[r2SCAN] Li3MoO4 (P-1), (10-1) slab: IP = 4.5 eV